| Crystal | Space group | Theory | Formation energy [eV/atom] |
|---|---|---|---|
| Lu2Si2S7 | C2/m | HSE06 hybrid DFT | -1.24 |
| Ta3Ru4Zn | R-3m | DFT (PBEsol) | -0.39 |